Computed values

* Hf1 N6 Ti2 Zr3 [P-3m1], +3% uniaxial strain along [11-20], other dimensions held: DFT (PBEsol) nearest-neighbor distance averaged over all atoms 2.193 Å, minimum first-shell distance around N 2.145 Å, distance from nitrogen to the furthest atom in its first coordination sphere 2.313 Å
* cubic perovskite cesium cadmium tribromide: r2SCAN meta-GGA Poisson's ratio νH in the Hill approximation 0.291, longitudinal wave speed cL in a polycrystal 3.200 km s⁻¹, polycrystalline transverse sound velocity 1.736 km s⁻¹, θD^el 177.7 K
* Si4 Ta1 Ti3 [Pmmm]: WC volume per atom 14.6 Å³ per atom
* ordered Mg2Ge0.5Si0.5O4 [F-43m], on the lattice of Mg4SnSiO8: DFT (PBEsol) Poisson's ratio νH in the Hill approximation 0.209, longitudinal wave speed cL in a polycrystal 8.242 km s⁻¹, polycrystalline transverse sound velocity 4.998 km s⁻¹, θD^el 752.7 K